{"formula": "orthorhombic K2Hf2Br5Cl", "sg": "Amm2, orthorhombic", "xc": "GGA-PBEsol", "remark": "doubtful: the cell and its end members may not have kept one structure", "enthalpy of mixing ΔH_mix from the P63/mmc end members KHfCl3 and KHfBr3 [meV atom⁻¹]": 0.211}